Simulation summary

## ottemannite tin sesquisulfide
HSE06@PBE results
calculated band gap E_g: 1.0 eV
experimental value: band gap 1.09 eV